Computed values

BaRu<sub>2</sub>Ge<sub>2</sub> (Fddd, #70), r2SCAN-optimized geometry with lattice parameters a < b < c; PBEsol + Boltzmann transport with a constant mean free path (remark: not checked against measurements); transverse orbital magnetoresistance Δρ/ρ at Bλ = 100 T nm (averaged over three axes) 2.7 %; transverse orbital magnetoresistance Δρ/ρ at Bλ = 1000 T nm (averaged over three axes) 83 %; orbital Δρ/ρ (B ∥ I, three-axis average, Bℓ = 100 T nm) 1.4 %; orbital Δρ/ρ (B ∥ I, three-axis average, Bℓ = 1000 T nm) 35 %
Lu<sub>4</sub>B<sub>3</sub>C<sub>4</sub> (P-1, #2), r2SCAN-optimized geometry with lattice parameters a < b < c; r²SCAN + Boltzmann transport with a constant mean free path (remark: not checked against measurements); transverse orbital magnetoresistance Δρ/ρ at Bλ = 100 T nm (averaged over three axes) 1.2 %; transverse orbital magnetoresistance Δρ/ρ at Bλ = 1000 T nm (averaged over three axes) 42 %; orbital Δρ/ρ (B ∥ I, three-axis average, Bℓ = 100 T nm) 0.64 %; orbital Δρ/ρ (B ∥ I, three-axis average, Bℓ = 1000 T nm) 19 %
half-Heusler MgNiSb (F-43m), r2SCAN structure; r²SCAN + SOC + Boltzmann transport with a constant mean free path (remark: not checked against measurements); transverse orbital magnetoresistance Δρ/ρ at Bλ = 100 T nm (averaged over three axes) 0.49 %; transverse orbital magnetoresistance Δρ/ρ at Bλ = 1000 T nm (averaged over three axes) 18 %; orbital Δρ/ρ (B ∥ I, three-axis average, Bℓ = 100 T nm) 0.48 %; orbital Δρ/ρ (B ∥ I, three-axis average, Bℓ = 1000 T nm) 15 %
Li<sub>2</sub>In (Cmcm, #63), crystal structure from r2SCAN, cell edges c, a, b in order of increasing length; r²SCAN + SOC + Boltzmann transport with a constant mean free path (remark: not checked against measurements); transverse orbital magnetoresistance Δρ/ρ at Bλ = 100 T nm (averaged over three axes) 1.7 %; transverse orbital magnetoresistance Δρ/ρ at Bλ = 1000 T nm (averaged over three axes) 37 %; orbital Δρ/ρ (B ∥ I, three-axis average, Bℓ = 100 T nm) 0.37 %; orbital Δρ/ρ (B ∥ I, three-axis average, Bℓ = 1000 T nm) 11 %
Ni3ZnB2 (C2/m), r2SCAN structure, axes b < c < a; r²SCAN + Boltzmann transport with a constant mean free path (remark: not checked against measurements); transverse orbital magnetoresistance Δρ/ρ at Bλ = 100 T nm (averaged over three axes) 1.2 %; transverse orbital magnetoresistance Δρ/ρ at Bλ = 1000 T nm (averaged over three axes) 37 %; orbital Δρ/ρ (B ∥ I, three-axis average, Bℓ = 100 T nm) 0.71 %; orbital Δρ/ρ (B ∥ I, three-axis average, Bℓ = 1000 T nm) 19 %
RhHg<sub>2</sub> (P4/mmm, #123), r2SCAN-optimized geometry; PBEsol + Boltzmann transport with a constant mean free path (remark: not checked against measurements); transverse orbital magnetoresistance Δρ/ρ at Bλ = 100 T nm (averaged over three axes) 1.1 %; transverse orbital magnetoresistance Δρ/ρ at Bλ = 1000 T nm (averaged over three axes) 23 %; orbital Δρ/ρ (B ∥ I, three-axis average, Bℓ = 100 T nm) 0.26 %; orbital Δρ/ρ (B ∥ I, three-axis average, Bℓ = 1000 T nm) 7.5 %
MnP-type RhAs, geometry optimized at the r²SCAN level, axis convention b < a < c; PBEsol + Boltzmann transport with a constant mean free path (remark: not checked against measurements); transverse orbital magnetoresistance Δρ/ρ at Bλ = 100 T nm (averaged over three axes) 1.7 %; transverse orbital magnetoresistance Δρ/ρ at Bλ = 1000 T nm (averaged over three axes) 51 %; orbital Δρ/ρ (B ∥ I, three-axis average, Bℓ = 100 T nm) 0.89 %; orbital Δρ/ρ (B ∥ I, three-axis average, Bℓ = 1000 T nm) 20 %
Al<sub>5</sub>W (P6<sub>3</sub>22, #182), r2SCAN-optimized geometry; r²SCAN + Boltzmann transport with a constant mean free path (remark: not checked against measurements); transverse orbital magnetoresistance Δρ/ρ at Bλ = 100 T nm (averaged over three axes) 0.64 %; transverse orbital magnetoresistance Δρ/ρ at Bλ = 1000 T nm (averaged over three axes) 22 %; orbital Δρ/ρ (B ∥ I, three-axis average, Bℓ = 100 T nm) 0.16 %; orbital Δρ/ρ (B ∥ I, three-axis average, Bℓ = 1000 T nm) 6.3 %
SrAu<sub>3</sub>Al<sub>2</sub> (Pnma, #62), r²SCAN geometry, b < c < a setting; LAK + Boltzmann transport with a constant mean free path (remark: not checked against measurements); transverse orbital magnetoresistance Δρ/ρ at Bλ = 100 T nm (averaged over three axes) 5.8 %; transverse orbital magnetoresistance Δρ/ρ at Bλ = 1000 T nm (averaged over three axes) 100 %; orbital Δρ/ρ (B ∥ I, three-axis average, Bℓ = 100 T nm) 2.9 %; orbital Δρ/ρ (B ∥ I, three-axis average, Bℓ = 1000 T nm) 44 %
BiPtSe (P2<sub>1</sub>3, #198), r2SCAN-optimized geometry; r²SCAN + SOC + Boltzmann transport with a constant mean free path (remark: not checked against measurements); transverse orbital magnetoresistance Δρ/ρ at Bλ = 100 T nm (averaged over three axes) 1.7 %; transverse orbital magnetoresistance Δρ/ρ at Bλ = 1000 T nm (averaged over three axes) 53 %; orbital Δρ/ρ (B ∥ I, three-axis average, Bℓ = 100 T nm) 0.75 %; orbital Δρ/ρ (B ∥ I, three-axis average, Bℓ = 1000 T nm) 19 %
Zr<sub>7</sub>As<sub>4</sub> (C2/m, #12), r²SCAN geometry, b < c < a setting; r²SCAN + Boltzmann transport with a constant mean free path (remark: not checked against measurements); transverse orbital magnetoresistance Δρ/ρ at Bλ = 100 T nm (averaged over three axes) 4.3 %; transverse orbital magnetoresistance Δρ/ρ at Bλ = 1000 T nm (averaged over three axes) 92 %; orbital Δρ/ρ (B ∥ I, three-axis average, Bℓ = 100 T nm) 2.5 %; orbital Δρ/ρ (B ∥ I, three-axis average, Bℓ = 1000 T nm) 41 %
NbPt3 (Pmmn), r2SCAN structure, axes a < c < b; LAK + Boltzmann transport with a constant mean free path (remark: not checked against measurements); transverse orbital magnetoresistance Δρ/ρ at Bλ = 100 T nm (averaged over three axes) 1.3 %; transverse orbital magnetoresistance Δρ/ρ at Bλ = 1000 T nm (averaged over three axes) 40 %; orbital Δρ/ρ (B ∥ I, three-axis average, Bℓ = 100 T nm) 0.63 %; orbital Δρ/ρ (B ∥ I, three-axis average, Bℓ = 1000 T nm) 15 %
δ′-NbN (P6<sub>3</sub>/mmc, #194), r2SCAN-optimized geometry; r²SCAN + SOC + Boltzmann transport with a constant mean free path (remark: not checked against measurements); transverse orbital magnetoresistance Δρ/ρ at Bλ = 100 T nm (averaged over three axes) 0.31 %; transverse orbital magnetoresistance Δρ/ρ at Bλ = 1000 T nm (averaged over three axes) 21 %; orbital Δρ/ρ (B ∥ I, three-axis average, Bℓ = 100 T nm) 0.017 %; orbital Δρ/ρ (B ∥ I, three-axis average, Bℓ = 1000 T nm) 0.71 %
Ni<sub>3</sub>P (I-4, #82), r2SCAN-optimized geometry; LAK + Boltzmann transport with a constant mean free path (remark: not checked against measurements); transverse orbital magnetoresistance Δρ/ρ at Bλ = 100 T nm (averaged over three axes) 2.3 %; transverse orbital magnetoresistance Δρ/ρ at Bλ = 1000 T nm (averaged over three axes) 62 %; orbital Δρ/ρ (B ∥ I, three-axis average, Bℓ = 100 T nm) 0.98 %; orbital Δρ/ρ (B ∥ I, three-axis average, Bℓ = 1000 T nm) 24 %
YNiIn (P-62m, #189), r2SCAN-optimized geometry; PBEsol + Boltzmann transport with a constant mean free path (remark: not checked against measurements); transverse orbital magnetoresistance Δρ/ρ at Bλ = 100 T nm (averaged over three axes) 2.4 %; transverse orbital magnetoresistance Δρ/ρ at Bλ = 1000 T nm (averaged over three axes) 54 %; orbital Δρ/ρ (B ∥ I, three-axis average, Bℓ = 100 T nm) 1.2 %; orbital Δρ/ρ (B ∥ I, three-axis average, Bℓ = 1000 T nm) 20 %
InTaS<sub>2</sub> (P6<sub>3</sub>/mmc, #194), r2SCAN-optimized geometry; LAK + Boltzmann transport with a constant mean free path (remark: not checked against measurements; without dispersion, so weakly bound layers or chains may lie too far apart); transverse orbital magnetoresistance Δρ/ρ at Bλ = 100 T nm (averaged over three axes) 1.4 %; transverse orbital magnetoresistance Δρ/ρ at Bλ = 1000 T nm (averaged over three axes) 29 %; orbital Δρ/ρ (B ∥ I, three-axis average, Bℓ = 100 T nm) 0.36 %; orbital Δρ/ρ (B ∥ I, three-axis average, Bℓ = 1000 T nm) 6.4 %
B19′ ZrCu martensite, r2SCAN-optimized geometry with lattice parameters a < b < c; r²SCAN + Boltzmann transport with a constant mean free path (remark: not checked against measurements; the lattice has imaginary phonons at 295 K in one or more functionals); transverse orbital magnetoresistance Δρ/ρ at Bλ = 100 T nm (averaged over three axes) 1.3 %; transverse orbital magnetoresistance Δρ/ρ at Bλ = 1000 T nm (averaged over three axes) 35 %; orbital Δρ/ρ (B ∥ I, three-axis average, Bℓ = 100 T nm) 0.55 %; orbital Δρ/ρ (B ∥ I, three-axis average, Bℓ = 1000 T nm) 12 %
L12 PdCu<sub>3</sub>, r2SCAN-optimized geometry; HSE06 + Boltzmann transport with a constant mean free path (remark: not checked against measurements); transverse orbital magnetoresistance Δρ/ρ at Bλ = 100 T nm (averaged over three axes) 1.5 %; transverse orbital magnetoresistance Δρ/ρ at Bλ = 1000 T nm (averaged over three axes) 21 %; orbital Δρ/ρ (B ∥ I, three-axis average, Bℓ = 100 T nm) 0.17 %; orbital Δρ/ρ (B ∥ I, three-axis average, Bℓ = 1000 T nm) 3.1 %
Sc<sub>3</sub>SnC (Pm-3m, #221), r2SCAN-optimized geometry; PBEsol + Boltzmann transport with a constant mean free path (remark: not checked against measurements); transverse orbital magnetoresistance Δρ/ρ at Bλ = 100 T nm (averaged over three axes) 0.25 %; transverse orbital magnetoresistance Δρ/ρ at Bλ = 1000 T nm (averaged over three axes) 11 %; orbital Δρ/ρ (B ∥ I, three-axis average, Bℓ = 100 T nm) 0.059 %; orbital Δρ/ρ (B ∥ I, three-axis average, Bℓ = 1000 T nm) 1.4 %
LuTl<sub>3</sub> (Pm-3m, #221), r2SCAN-optimized geometry; PBEsol + Boltzmann transport with a constant mean free path (remark: not checked against measurements); transverse orbital magnetoresistance Δρ/ρ at Bλ = 100 T nm (averaged over three axes) 3.1 %; transverse orbital magnetoresistance Δρ/ρ at Bλ = 1000 T nm (averaged over three axes) 60 %; orbital Δρ/ρ (B ∥ I, three-axis average, Bℓ = 100 T nm) 1.8 %; orbital Δρ/ρ (B ∥ I, three-axis average, Bℓ = 1000 T nm) 31 %
LiYGa<sub>4</sub> (P-6m2, #187), r2SCAN-optimized geometry; HSE06 + Boltzmann transport with a constant mean free path (remark: not checked against measurements); transverse orbital magnetoresistance Δρ/ρ at Bλ = 100 T nm (averaged over three axes) 2.6 %; transverse orbital magnetoresistance Δρ/ρ at Bλ = 1000 T nm (averaged over three axes) 150 %; orbital Δρ/ρ (B ∥ I, three-axis average, Bℓ = 100 T nm) 0.26 %; orbital Δρ/ρ (B ∥ I, three-axis average, Bℓ = 1000 T nm) 5.5 %
ZrTi<sub>2</sub>H<sub>4</sub> (Fd-3m, #227), r2SCAN-optimized geometry; HSE06 + Boltzmann transport with a constant mean free path (remark: not checked against measurements; its Fermi surface is small, so slight doping could change this greatly; this method found a gap on its coarse mesh, which may be false); transverse orbital magnetoresistance Δρ/ρ at Bλ = 100 T nm (averaged over three axes) 37 %; transverse orbital magnetoresistance Δρ/ρ at Bλ = 1000 T nm (averaged over three axes) 960 %; orbital Δρ/ρ (B ∥ I, three-axis average, Bℓ = 100 T nm) 16 %; orbital Δρ/ρ (B ∥ I, three-axis average, Bℓ = 1000 T nm) 88 %
VCoB<sub>3</sub> (Cmcm, #63), crystal structure from r2SCAN, cell edges c, a, b in order of increasing length; r²SCAN + Boltzmann transport with a constant mean free path (remark: not checked against measurements); transverse orbital magnetoresistance Δρ/ρ at Bλ = 100 T nm (averaged over three axes) 0.96 %; transverse orbital magnetoresistance Δρ/ρ at Bλ = 1000 T nm (averaged over three axes) 31 %; orbital Δρ/ρ (B ∥ I, three-axis average, Bℓ = 100 T nm) 0.43 %; orbital Δρ/ρ (B ∥ I, three-axis average, Bℓ = 1000 T nm) 11 %
CaHg2 (P6/mmm), r2SCAN structure; LAK + Boltzmann transport with a constant mean free path (remark: not checked against measurements); transverse orbital magnetoresistance Δρ/ρ at Bλ = 100 T nm (averaged over three axes) 1.7 %; transverse orbital magnetoresistance Δρ/ρ at Bλ = 1000 T nm (averaged over three axes) 33 %; orbital Δρ/ρ (B ∥ I, three-axis average, Bℓ = 100 T nm) 0.65 %; orbital Δρ/ρ (B ∥ I, three-axis average, Bℓ = 1000 T nm) 12 %
Lu2Cu2In (P4/mbm), r2SCAN structure; r²SCAN + SOC + Boltzmann transport with a constant mean free path (remark: not checked against measurements); transverse orbital magnetoresistance Δρ/ρ at Bλ = 100 T nm (averaged over three axes) 3.9 %; transverse orbital magnetoresistance Δρ/ρ at Bλ = 1000 T nm (averaged over three axes) 58 %; orbital Δρ/ρ (B ∥ I, three-axis average, Bℓ = 100 T nm) 0.96 %; orbital Δρ/ρ (B ∥ I, three-axis average, Bℓ = 1000 T nm) 15 %
C14 MoBe<sub>2</sub>, r2SCAN-optimized geometry; r²SCAN + SOC + Boltzmann transport with a constant mean free path (remark: not checked against measurements); transverse orbital magnetoresistance Δρ/ρ at Bλ = 100 T nm (averaged over three axes) 2.5 %; transverse orbital magnetoresistance Δρ/ρ at Bλ = 1000 T nm (averaged over three axes) 63 %; orbital Δρ/ρ (B ∥ I, three-axis average, Bℓ = 100 T nm) 1.0 %; orbital Δρ/ρ (B ∥ I, three-axis average, Bℓ = 1000 T nm) 19 %
IrIn<sub>3</sub> (P4<sub>2</sub>/mnm, #136), r2SCAN-optimized geometry; HSE06 + Boltzmann transport with a constant mean free path (remark: not checked against measurements); transverse orbital magnetoresistance Δρ/ρ at Bλ = 100 T nm (averaged over three axes) 3.1 %; transverse orbital magnetoresistance Δρ/ρ at Bλ = 1000 T nm (averaged over three axes) 100 %; orbital Δρ/ρ (B ∥ I, three-axis average, Bℓ = 100 T nm) 2.3 %; orbital Δρ/ρ (B ∥ I, three-axis average, Bℓ = 1000 T nm) 48 %
CaCdGe (P-62m, #189), r2SCAN-optimized geometry; PBEsol + Boltzmann transport with a constant mean free path (remark: not checked against measurements); transverse orbital magnetoresistance Δρ/ρ at Bλ = 100 T nm (averaged over three axes) 3.4 %; transverse orbital magnetoresistance Δρ/ρ at Bλ = 1000 T nm (averaged over three axes) 120 %; orbital Δρ/ρ (B ∥ I, three-axis average, Bℓ = 100 T nm) 0.98 %; orbital Δρ/ρ (B ∥ I, three-axis average, Bℓ = 1000 T nm) 15 %
Mg<sub>3</sub>In (R-3m, #166), r2SCAN-optimized geometry; r²SCAN + SOC + Boltzmann transport with a constant mean free path (remark: not checked against measurements); transverse orbital magnetoresistance Δρ/ρ at Bλ = 100 T nm (averaged over three axes) 6.7 %; transverse orbital magnetoresistance Δρ/ρ at Bλ = 1000 T nm (averaged over three axes) 110 %; orbital Δρ/ρ (B ∥ I, three-axis average, Bℓ = 100 T nm) 3.8 %; orbital Δρ/ρ (B ∥ I, three-axis average, Bℓ = 1000 T nm) 46 %
LuCu<sub>2</sub>Si<sub>2</sub> (I4/mmm, #139), r2SCAN-optimized geometry; r²SCAN + Boltzmann transport with a constant mean free path (remark: not checked against measurements); transverse orbital magnetoresistance Δρ/ρ at Bλ = 100 T nm (averaged over three axes) 0.56 %; transverse orbital magnetoresistance Δρ/ρ at Bλ = 1000 T nm (averaged over three axes) 19 %; orbital Δρ/ρ (B ∥ I, three-axis average, Bℓ = 100 T nm) 0.29 %; orbital Δρ/ρ (B ∥ I, three-axis average, Bℓ = 1000 T nm) 10 %
La<sub>2</sub>H<sub>5</sub> (I4<sub>1</sub>/amd, #141), r2SCAN-optimized geometry; r²SCAN + Boltzmann transport with a constant mean free path (remark: not checked against measurements); transverse orbital magnetoresistance Δρ/ρ at Bλ = 100 T nm (averaged over three axes) 1.2 %; transverse orbital magnetoresistance Δρ/ρ at Bλ = 1000 T nm (averaged over three axes) 34 %; orbital Δρ/ρ (B ∥ I, three-axis average, Bℓ = 100 T nm) 0.27 %; orbital Δρ/ρ (B ∥ I, three-axis average, Bℓ = 1000 T nm) 7.5 %
Li<sub>2</sub>RhIn (F-43m, #216), r2SCAN-optimized geometry; HSE06 + Boltzmann transport with a constant mean free path (remark: not checked against measurements); transverse orbital magnetoresistance Δρ/ρ at Bλ = 100 T nm (averaged over three axes) 0.65 %; transverse orbital magnetoresistance Δρ/ρ at Bλ = 1000 T nm (averaged over three axes) 22 %; orbital Δρ/ρ (B ∥ I, three-axis average, Bℓ = 100 T nm) 0.22 %; orbital Δρ/ρ (B ∥ I, three-axis average, Bℓ = 1000 T nm) 5.3 %